Simulation summary

Crystal	Case	Method	Result	lab value
ZrTeHI	sheet	r2SCAN	lattice constant a 3.789 Å; height between the outermost atoms 4.025 Å	-
hexagonal CrSi<sub>2</sub>	-	r2SCAN	lattice constant a 4.366 Å; lattice constant c 6.316 Å	a = 4.429, c = 6.372 Å (C40, as cast, x-ray powder diffraction)